Calculated properties

Within hybrid DFT (HSE06), In3B2P5 (P4/mmm) is found to have an average DOS within approximately ±0.2 eV of the Fermi level of 0.281 states/eV per atom.